First-principles data

At the MACE-MPA-0 (machine-learned potential) level, CrTiZrN3 (Imm2) shows a mean atomic volume of 10.2 Å^3/atom.

According to PBE, cubic dititanium carbide has a D(E) averaged from about 0.4 eV below to about 0.4 eV above EF of 0.547 states/eV per atom.

At the PET-OMat-S (machine-learned potential) level, a SrCaSi(001) slab (#62) (t_film = 4.5 Å) shows a surface energy of 0.43 J/m2.

As measured, GaP (F-43m) has a band gap of 2.25 eV (p-type). According to vdW-DF, gallium(III) phosphide has a theoretical largest eigenvalue gap in the neighborhood of the Fermi level of 1.694 eV and a theoretical E_LUMO − E_HOMO of 1.694 eV.

At the SevenNet-l3i5 (machine-learned potential) level, Mg₃CdO₄ (#221) shows a Debye characteristic temperature from elastic data of 596.0 K.

According to PW91, a neutral Ti-on-Pt antisite defect in TiPtSi (#62) (vs. pure elements, 24 atoms/cell) (remark: doubtful: it includes the strain energy of another functional's geometry) has a formation energy of 1.32 eV.

At the PBEsol level, Ru₂Co₂Pt₃Ge₂Si₂ (#156) shows a D(E) averaged from about 0.4 eV below to about 0.4 eV above EF of 0.787 states/eV per atom, a spin polarization P close to the Fermi level of -27.96 % and a maximum spin magnetic moment on a single atom of 1.363 Bohr magnetons.

At the PW91 level, a Sc₂AlN₃(100) slab (#36) (t_film = 10.6 Å) (remark: doubtful: it includes the strain energy of another functional's geometry) shows a surface energy of 1.40 J/m2.

At the HSE06@PBE level, Cd₃ZnTe₂Se₂ (#38) shows a theoretical band gap of 1.18 eV.

According to PBEsol, a CdHgZnTe₃(010) slab (#44) (t_film = 6.7 Å) has a surface energy of 0.28 J/m2.

At the PBE level, a (110) film of SrHg (about 8 Å thick, with Ba for the outermost Sr) shows an electron work function of 2.47 eV.

At the PBEsol level, Nb₂AsP (#8) shows a D(E) averaged from about 0.4 eV below to about 0.4 eV above EF of 0.279 states/eV per atom.

According to LDA, N substituting for C (next to 3 Nb and 1 Si) in NbSiC2 (P63mc) (1 in 16) has a D(E) averaged from about 0.4 eV below to about 0.4 eV above EF of 0.387 states/eV per atom.

At the SevenNet-l3i5 (machine-learned potential) level, Mg₂TiGeO₆ (#146) shows a mean atomic volume of 10.3 Å^3/atom.

At the PBE level, the (100) surface of SiGe (Pnma) (16.3 Å film, hydrogen-capped) shows a theoretical smallest valence-to-conduction band gap at the same k-point of 0.433 eV.

According to PBEsol, substitutional La on the Y site in B2 YCu (dopant: La, 12.5%) has a D(E) averaged from about 0.4 eV below to about 0.4 eV above EF of 0.747 states/eV per atom.